Calculated properties

4H-SiC (space group P63mc), Fe on Si's site, 4H polytype, charge -2, spin 2, on the hexagonal site of Si, about Cs symmetry, nucleus: Si with 4 C at 1.81 to 1.91 Å, 3.08 Å from the atom with the most spin
functional: HSE06 hybrid DFT
remark: sensitive to the k-mesh
net spin on the atom (in its Voronoi cell): 0.014 electrons
net s spin on the atom (in its PAW sphere): 0.002 electrons
net p spin on the atom (in its PAW sphere): 0.004 electrons
net d spin on the atom (in its PAW sphere): 0.002 electrons

diamond cubic Si (space group Fd-3m), interstitial Fe next to interstitial H, charge +1, spin 1, about Cs symmetry, nucleus: Si with 4 Si at 2.34 to 2.53 Å and 1 Fe at 2.35 Å, 2.35 Å from the atom with the most spin
functional: PBEsol on HSE06 geometries
net spin on the atom (in its Voronoi cell): 0.047 electrons